| Formula | Symmetry | Functional | Remark | Highest-frequency Γ mode without LO–TO splitting [cm-1] |
|---|---|---|---|---|
| BaLuO6Br | P312, no. 149 | r2SCAN | without LO-TO splitting | 633 |